First-principles data

AlBr adsorbed on Mo(110) by rev-vdW-DF2 (remark: some starts fell apart, so it may be short-lived) → shortest adsorbate-to-substrate Al–Mo bond distance 2.63 angstrom, r(Al–Br) within the adsorbate 2.27 angstrom